{"formula": "AlGa3N4", "sg": "#6", "xc": "r2SCAN", "Ga-projected mean phonon frequency [cm⁻¹]": 244, "Al-projected mean phonon frequency [cm⁻¹]": 431, "N-projected mean phonon frequency [cm⁻¹]": 606}
{"formula": "Co(CH4N2S)2(SCN)2", "sg": "#2", "xc": "r²SCAN+rVV10", "Co-projected mean phonon frequency [cm⁻¹]": 153, "C-projected mean phonon frequency [cm⁻¹]": 831, "N-projected mean phonon frequency [cm⁻¹]": 633, "H-projected mean phonon frequency [cm⁻¹]": 1685, "S-projected mean phonon frequency [cm⁻¹]": 247}
{"formula": "MgBa2SeO6", "sg": "#225", "xc": "r2SCAN", "Ba-projected mean phonon frequency [cm⁻¹]": 129, "Mg-projected mean phonon frequency [cm⁻¹]": 249, "Se-projected mean phonon frequency [cm⁻¹]": 312, "O-projected mean phonon frequency [cm⁻¹]": 408}
{"formula": "Al2BaS4", "sg": "#125", "xc": "r²SCAN+rVV10", "Ba-projected mean phonon frequency [cm⁻¹]": 83, "Al-projected mean phonon frequency [cm⁻¹]": 337, "S-projected mean phonon frequency [cm⁻¹]": 246}
{"formula": "RhNbSi", "sg": "#62", "xc": "r2SCAN", "Nb-projected mean phonon frequency [cm⁻¹]": 180, "Rh-projected mean phonon frequency [cm⁻¹]": 186, "Si-projected mean phonon frequency [cm⁻¹]": 359}
{"formula": "Ge2TeS2", "sg": "Cc", "xc": "r²SCAN+rVV10", "Ge-projected mean phonon frequency [cm⁻¹]": 165, "Te-projected mean phonon frequency [cm⁻¹]": 91, "S-projected mean phonon frequency [cm⁻¹]": 229}
{"formula": "FeCu4La4BaO13", "sg": "#83", "xc": "r²SCAN+U", "arithmetic mean of the phonon frequencies [cm⁻¹]": 277, "Debye temp. (from avg. phonon frequency) [K]": 531, "maximum phonon gap [cm⁻¹]": 60, "zero-point energy (ZPE) [meV/atom]": 51.5, "constant-volume specific heat capacity at 298 K [J/(g K)]": 0.399}
{"formula": "CdSiAsP", "sg": "#24", "xc": "r2SCAN", "Cd-projected mean phonon frequency [cm⁻¹]": 100, "Si-projected mean phonon frequency [cm⁻¹]": 341, "As-projected mean phonon frequency [cm⁻¹]": 181, "P-projected mean phonon frequency [cm⁻¹]": 293}
{"formula": "Ga(SO4)F", "sg": "P-1", "xc": "r2SCAN", "Ga-projected mean phonon frequency [cm⁻¹]": 237, "S-projected mean phonon frequency [cm⁻¹]": 706, "O-projected mean phonon frequency [cm⁻¹]": 538, "F-projected mean phonon frequency [cm⁻¹]": 339}
{"formula": "hexagonal delafossite FeAgO2", "xc": "r²SCAN+U", "Ag-projected mean phonon frequency [cm⁻¹]": 119, "Fe-projected mean phonon frequency [cm⁻¹]": 239, "O-projected mean phonon frequency [cm⁻¹]": 433}
{"formula": "D022 TaNi3", "sg": "I4/mmm", "xc": "r2SCAN", "Ta-projected mean phonon frequency [cm⁻¹]": 137, "Ni-projected mean phonon frequency [cm⁻¹]": 204}
{"formula": "TiNa2O3", "sg": "#15", "xc": "r2SCAN", "Na-projected mean phonon frequency [cm⁻¹]": 220, "Ti-projected mean phonon frequency [cm⁻¹]": 350, "O-projected mean phonon frequency [cm⁻¹]": 426}
{"formula": "Ga6La4O15", "sg": "#46", "xc": "r2SCAN", "La-projected mean phonon frequency [cm⁻¹]": 131, "Ga-projected mean phonon frequency [cm⁻¹]": 248, "O-projected mean phonon frequency [cm⁻¹]": 425}
{"formula": "monazite-type CrSrO4", "xc": "r2SCAN", "Sr-projected mean phonon frequency [cm⁻¹]": 122, "Cr-projected mean phonon frequency [cm⁻¹]": 453, "O-projected mean phonon frequency [cm⁻¹]": 434}
{"formula": "Zr2O9As2", "sg": "#64", "xc": "r2SCAN", "Zr-projected mean phonon frequency [cm⁻¹]": 230, "As-projected mean phonon frequency [cm⁻¹]": 347, "O-projected mean phonon frequency [cm⁻¹]": 451}
{"formula": "CeCu2In", "sg": "Fm-3m", "xc": "r2SCAN", "Ce-projected mean phonon frequency [cm⁻¹]": 121, "Cu-projected mean phonon frequency [cm⁻¹]": 96, "In-projected mean phonon frequency [cm⁻¹]": 106}
{"formula": "MoVAlO6", "sg": "#102", "xc": "r²SCAN+U", "Al-projected mean phonon frequency [cm⁻¹]": 389, "V-projected mean phonon frequency [cm⁻¹]": 285, "Mo-projected mean phonon frequency [cm⁻¹]": 236, "O-projected mean phonon frequency [cm⁻¹]": 470}
{"formula": "ZnPt5P", "sg": "#123", "xc": "r2SCAN", "Pt-projected mean phonon frequency [cm⁻¹]": 115, "Zn-projected mean phonon frequency [cm⁻¹]": 131, "P-projected mean phonon frequency [cm⁻¹]": 296}
{"formula": "UScS3", "sg": "#63", "xc": "r2SCAN", "Sc-projected mean phonon frequency [cm⁻¹]": 211, "U-projected mean phonon frequency [cm⁻¹]": 85, "S-projected mean phonon frequency [cm⁻¹]": 238}
{"formula": "K3NaTh2O6", "sg": "C2/c", "xc": "r2SCAN", "K-projected mean phonon frequency [cm⁻¹]": 133, "Na-projected mean phonon frequency [cm⁻¹]": 153, "Th-projected mean phonon frequency [cm⁻¹]": 129, "O-projected mean phonon frequency [cm⁻¹]": 323}
{"formula": "Ba(O2)2", "sg": "P21/c", "xc": "r2SCAN", "arithmetic mean of the phonon frequencies [cm⁻¹]": 290, "Debye temp. (from avg. phonon frequency) [K]": 556, "maximum phonon gap [cm⁻¹]": 890, "zero-point energy (ZPE) [meV/atom]": 53.9, "constant-volume specific heat capacity at 298 K [J/(g K)]": 0.518}
{"formula": "AgB3O5", "sg": "#33", "xc": "r2SCAN", "Ag-projected mean phonon frequency [cm⁻¹]": 89, "B-projected mean phonon frequency [cm⁻¹]": 865, "O-projected mean phonon frequency [cm⁻¹]": 597}
{"formula": "SnBeAg2Te4", "sg": "#121", "xc": "r²SCAN+rVV10", "arithmetic mean of the phonon frequencies [cm⁻¹]": 138, "Debye temp. (from avg. phonon frequency) [K]": 266, "maximum phonon gap [cm⁻¹]": 192, "zero-point energy (ZPE) [meV/atom]": 25.8, "constant-volume specific heat capacity at 298 K [J/(g K)]": 0.221}
{"formula": "Cr3AlMg2S8", "sg": "#166", "xc": "r2SCAN", "Mg-projected mean phonon frequency [cm⁻¹]": 268, "Al-projected mean phonon frequency [cm⁻¹]": 278, "Cr-projected mean phonon frequency [cm⁻¹]": 236, "S-projected mean phonon frequency [cm⁻¹]": 266}